DFT (LDA) gives TaWSe4 in Pmmn (+1% uniaxial strain along [001]) (remark: doubtful) a density of states within about 0.4 eV of the Fermi level of 0.464 states/eV per atom.
DFT (r2SCAN) gives Fe3Ni3Se8 in C2/m, monoclinic a density of states within about 0.4 eV of the Fermi level of 0.586 states/eV per atom, a spin polarisation near the Fermi level of -26.23 % and a largest spin moment on one atom of 2.205 μB.
DFT (r2SCAN) predicts that TaSi5C4Ge2 in P3m1 has a density of states within about 0.4 eV of the Fermi level of 0.266 states/eV per atom.
DFT-PBEsol gives CsW3O9 in P6/mmm (at 7.5 GPa) a density of states within about 0.4 eV of the Fermi level of 0.115 states/eV per atom.
DFT-PBE predicts that MnFeAs in P4/nmm, tetragonal (+1.5% biaxial (001) strain at constant perpendicular cell length) has a density of states within about 0.4 eV of the Fermi level of 0.735 states/eV per atom and a largest spin moment on one atom of 3.197 μB. Measurements on unstrained MnFeAs (Cu2Sb type, P4/nmm) find an ordered moment of 3.6 μB (for Mn, M(II) site, mainly Mn).
DFT (r2SCAN) gives Ta4BC in P4/nbm, tetragonal a density of states within about 0.4 eV of the Fermi level of 0.408 states/eV per atom and an energy relative to the I422 order of -5.257 meV/atom.
r2SCAN+rVV10 gives InVTe4 in P-6m2, hexagonal (ferromagnetic configuration) a density of states within about 0.4 eV of the Fermi level of 0.621 states/eV per atom, a spin polarisation near the Fermi level of 18.82 % and a largest spin moment on one atom of 1.868 μB.
WC gives Fe3Co3S8 in R-3m, rhombohedral a density of states within about 0.4 eV of the Fermi level of 0.832 states/eV per atom, a spin polarisation near the Fermi level of -23.89 % and a largest spin moment on one atom of 1.345 μB.
DFT-PBE predicts that ZrTaWC3 in P-3m1 has a density of states within about 0.4 eV of the Fermi level of 0.322 states/eV per atom.
DFT-PBEsol predicts that W2MoN3 in Imm2 (Imm2 order with 50% unlike pairs) has a density of states within about 0.4 eV of the Fermi level of 0.519 states/eV per atom.
DFT-PBEsol gives ReMoO6 in P4212 (remark: doubtful) a density of states within about 0.4 eV of the Fermi level of 0.150 states/eV per atom.
revPBE gives LiVF4 in I41md, tetragonal (remark: doubtful) a density of states within about 0.4 eV of the Fermi level of 0.496 states/eV per atom and a spin polarisation near the Fermi level of 100 %.
DFT (r2SCAN) predicts that PbGe5C2 in P3m1 (at 0.5 GPa) has a density of states within about 0.4 eV of the Fermi level of 0.169 states/eV per atom.
DFT-PBE predicts that Sc2Mo4Al3C3 in Cmcm, orthorhombic has a density of states within about 0.4 eV of the Fermi level of 0.581 states/eV per atom.
DFT (r2SCAN) predicts that Sr2Ag5Cd5 in P-6m2, hexagonal (remark: doubtful) has a density of states within about 0.4 eV of the Fermi level of 0.462 states/eV per atom.
PBE+D3(BJ) predicts that LiZn in P42/mmc, tetragonal has a density of states within about 0.4 eV of the Fermi level of 0.302 states/eV per atom.
DFT-PBEsol gives Nb3CoNi4Si4 in Pm, monoclinic a density of states within about 0.4 eV of the Fermi level of 0.709 states/eV per atom.
GFN1-xTB (tight binding) predicts that W2MoReS8 in P3m1 (remark: doubtful: it relaxed to a cell whose proportions differ from the given one's by over 8%) has a density of states within about 0.4 eV of the Fermi level of 0.209 states/eV per atom.
DFT (LDA) gives W3AlC2 in P63/mmc, hexagonal (constrained to the Ta3AlC2 lattice) a density of states within about 0.4 eV of the Fermi level of 0.688 states/eV per atom.
PBEsol+SOC predicts that Ta6AlSiC4 in P-6m2, hexagonal has a density of states within about 0.4 eV of the Fermi level of 0.327 states/eV per atom.
DFT-PBEsol predicts that Mg3CuZn2O6 in P3m1 (remark: doubtful) has a density of states within about 0.4 eV of the Fermi level of 0.236 states/eV per atom and a spin polarisation near the Fermi level of -34.65 %.
DFT (r2SCAN) predicts that MgAl3B8 in Pmmm has a density of states within about 0.4 eV of the Fermi level of 0.091 states/eV per atom, a shear modulus (Hill average) of 109.3 GPa and a Young's modulus (Hill average) of 275.2 GPa.
DFT (LDA) predicts that Ge2Si5C5 in P3m1, trigonal (under 0.5 GPa pressure) has a density of states within about 0.4 eV of the Fermi level of 0.207 states/eV per atom.
DFT (LDA) predicts that NbTiReWS8 in Pmm2, orthorhombic has a density of states within about 0.4 eV of the Fermi level of 0.475 states/eV per atom.
DFT-PBEsol predicts that Fe3PtNi8 in Pmmm, orthorhombic (-3% equibiaxial strain in (001)) has a density of states within about 0.4 eV of the Fermi level of 0.917 states/eV per atom, a spin polarisation near the Fermi level of -54.41 %, a largest spin moment on one atom of 2.833 μB, an energy relative to the unstrained cell of 20.18 meV/atom and a mean in-plane stress, positive in tension of -10.45 GPa.
rVV10 predicts that WMoN2 in P3m1, trigonal (+2% equibiaxial strain in (0001)) has a density of states within about 0.4 eV of the Fermi level of 0.391 states/eV per atom.
PBEsol+SOC gives ScCu6Al6 in Immm, orthorhombic a density of states within about 0.4 eV of the Fermi level of 0.299 states/eV per atom.
DFT-PBE gives Sn3Ge3As8 in R-3m, rhombohedral a density of states within about 0.4 eV of the Fermi level of 0.593 states/eV per atom.
SCAN gives HfMo2N3 in P-6m2, hexagonal (+2.4% equibiaxial strain in (0001)) a density of states within about 0.4 eV of the Fermi level of 0.423 states/eV per atom.
optB88-vdW gives Mo3ReS5Se3 in P3m1, trigonal (+1.6% equibiaxial strain in (0001)) a density of states within about 0.4 eV of the Fermi level of 0.249 states/eV per atom, a spin polarisation near the Fermi level of 8.07 % and a largest spin moment on one atom of 0.220 μB.
GFN1-xTB (tight binding) gives NbWMo2Se8 in Imm2, orthorhombic a density of states within about 0.4 eV of the Fermi level of 0.327 states/eV per atom.
DFT-PBE gives Sc5Si3 in P63/mcm (on the lattice of Sc5Ge3) a density of states within about 0.4 eV of the Fermi level of 0.723 states/eV per atom.